Computed values

1. NiCu2Ag (P4/mmm): DFT-PBE formation energy 0.13 eV/atom
2. Li2Co3NbO8 (R-3m): DFT-PBE formation energy -1.71 eV/atom
3. tetragonal bismuth ferrite: PW91 (remark: doubtful: it includes the strain energy of another functional's geometry) formation energy -1.23 eV/atom
4. HZO (HfZrO4) (P-4m2): DFT-PBE (remark: doubtful: it includes the strain energy of another functional's geometry) formation energy -3.48 eV/atom
5. HfTi2Mo3N6 (P3m1): DFT (LDA) formation energy -1.58 eV/atom
6. W4S5Se3 (Pm), ordering with Pm symmetry, 25% of pairs unlike: DFT-PBEsol (remark: doubtful: it includes the strain energy of another functional's geometry) formation energy -0.78 eV/atom
7. Y2Sc4GaN7 (R3m): PET-OMat-S (machine-learned potential) formation energy -1.59 eV/atom
8. In2GaAlS6 (R3), ordering with R3 symmetry, 88% of pairs unlike: DFT-r2SCAN (remark: doubtful: it includes the strain energy of another functional's geometry) formation energy -0.83 eV/atom
9. Sr2HfSnO6 (I4/m): DFT-PBE (remark: doubtful: it includes the strain energy of another functional's geometry) formation energy -2.78 eV/atom
10. Co3Ni2Si10 (Immm): MACE-MPA-0 (machine-learned potential) formation energy -0.45 eV/atom
11. HfTa3Si2Ge2 (Pm): PET-MAD-S 1.6 (machine-learned potential) formation energy -0.40 eV/atom
12. tantalum carbide (TaC) (P-62m): DFT-r2SCAN formation energy -0.22 eV/atom [measured: TaC (cubic, Fm-3m): formation enthalpy = -143.1 kJ/mol, or -0.7416 eV/atom (298 K)]
13. Sn4SSe3 (Pm): DFT (LDA) (remark: doubtful: it includes the strain energy of another functional's geometry) formation energy -0.44 eV/atom
14. Ba3Zr2TiO9 (P4/mmm): DFT-r2SCAN formation energy -3.57 eV/atom
15. BaPbHf2O6 (P4/mmm): SCAN (remark: doubtful: it includes the strain energy of another functional's geometry) formation energy -3.28 eV/atom
16. ZrWSe4 (P2/m): PBE+D3(BJ) formation energy -0.77 eV/atom